Simulation summary

According to r²SCAN+rVV10, wurtzite AlN containing 16.7 at.% boron relative to total cations (Al<sub>40</sub>B<sub>8</sub>N<sub>48</sub> SQS (one configuration), (0001) film strained biaxially by +2%, homogeneous +P to -P or reverse switching through the layered hexagonal structure) has an average volume per cation in the transition-state structure of 18.83 Å3, a c/a ratio at the saddle point of 1.490 and a computed bandgap (at the transition state) of 3.61 eV.

At the DFT (r2SCAN) level, a free-standing 1.71 nm thick (0001) film of ruthenium metal [P6<sub>3</sub>/mmc] (at 300 K, for charge transport in the [1-100] direction in a slab of 8 atomic planes) (remark: not checked against measurements) shows a ballistic conductance normalised to width of 32.9 G₀/nm, a Sharvin conductance per unit cross section G<sub>Sh</sub>/A of 1.50 ×10¹⁵ S/m², an area-normalized ballistic conductance relative to bulk of 1.06 and a conductivity relative to bulk at the same constant relaxation time of 0.893.

At the ωB97X-D3(BJ) level, gaseous HfCl4(NH3)⁻ (doublet, anion of: amminetetrachlorohafnium) shows a highest Cl Hirshfeld spin population of 0.06 and a Hirshfeld spin population on the NH3 ligand of 0.06.

According to RPBE, the (10-15) twin interface in MoP (WC type) (remark: not checked against measurements; a lower structure may exist) has a grain boundary energy of 1.534 J m⁻².

According to rev-vdW-DF2//r²SCAN+rVV10, the reaction GeH3* + H* → GeH2* + H2(g) (elimination from an adsorbed fragment; the group's H leaves with the other site's H) at neighbouring atoms of two dimers in one row (Ge-GeH3 and Ge-H) on otherwise H-passivated Ge(001)-2×1 surface (2.56 nm² simulation cell) (remark: not checked against measurements; no saddle was found) has a ΔE‡ of 1.75 eV.

According to DFT (r2SCAN), an O atom (bonded to 3 In; 3.71 Å from the defect) at interstitial H (charge -1; as a hydroxyl; nearest metals In at 2.4 Å, In at 2.6 Å, In at 2.6 Å, In at 2.9 Å and In at 3.0 Å) in amorphous In-Zn mixed oxide with a molar In-to-Zn ratio of 5:1 (remark: such values missed their lab check; a learned potential made the glass; it may ionize in a larger cell; metals trap two of the electrons, and in HSE06 such forms are almost never as stable as charge +1; includes a lasting rearrangement of the glass) has a ¹⁷O quadrupole coupling C_Q (eQV_zz/h) of 5.48 MHz and an asymmetry η<sub>Q</sub> of the quadrupole coupling tensor of 0.15.

At the hybrid DFT (HSE06) level, diffusion of the pair of substitutional Ge and a vacancy on Si sites along the Σ5 (001) twist grain boundary in diamond-cubic Si (net charge 0 e) (remark: not checked against measurements) shows a segregation energy ΔE<sub>seg</sub> measured from the same defect in the bulk Si lattice (negative = attractive) of -2.55 eV.

At the transition-state theory on optB88-vdW//r²SCAN+rVV10 level, the reaction [C4H10O3P]* + MoCl5 → Cl* + [C4H10O3P]MoCl4* at a full inhibitor layer of butylphosphonic acid (bound by BuPO3H2 → PC4H10O3* + ½ H2; 5.4 per nm²), less one molecule per cell, on W(110) (clean surface) (1.48 nm² periodic slab, gas held at 10 Pa) (remark: not checked against measurements; from a constrained structure, not a true saddle; the reference layer relaxed to a lower form; the top may be a constrained point on the way into the layer; with estimated vibrations) shows a log10 of the backward rate constant (s⁻¹) at 400 °C of 7.7.

At the HSE06 on r²SCAN geometries level, an O atom (bonded to 1 In, 1 Ga and 2 Zn; 3.73 Å from the defect) at an O vacancy (charge 0; the missing O was bonded to 1 In, 1 Ga and 2 Zn; nearest metals Ga at 1.6 Å, Zn at 1.9 Å, Zn at 2.5 Å, In at 2.5 Å and Ga at 3.5 Å) in amorphous InGaZnO4 (cooled at 3 K/ps) (remark: such values missed their lab check; a learned potential made the glass) shows a ¹⁷O quadrupole coupling C_Q (eQV_zz/h) of 2.40 MHz.

At the HSE06 on r²SCAN+rVV10 geometries level, orthorhombic Pca2₁ ZrO<sub>2</sub> (-1% biaxial strain in the (111) plane of the film) (remark: not checked against measurements) shows a computed bandgap of 5.54 eV.

At the ωB97X-D3(BJ) level, gaseous AlH3(AsH3) (name: (arsine)trihydridoaluminium) shows a Hirshfeld charge on Al of 0.24 e, a charge from Hirshfeld population analysis on each terminal H bound to the central Al of -0.18 e and a Hirshfeld charge on the arsine ligand of 0.29 e.

According to PBEsol (partly with r²SCAN force constants) + T-matrix and Boltzmann transport, Ni<sub>Ga</sub> in beta-gallium(III) oxide [C2/m] (octahedral Ga site, charge -1, 2 unpaired electrons, no free-carrier scattering, 1e20 defects/cm³, averaged over directions) (remark: the same calculation in r2SCAN missed its lab check on dopants that give free carriers; the defect's scattering is probably a little low; leaves out scattering by the defect's spin or reorientation) has a lattice thermal conductivity κ<sub>L</sub> at 300 K including only the force-constant perturbation of the defect of 16.5 W m-1 K-1.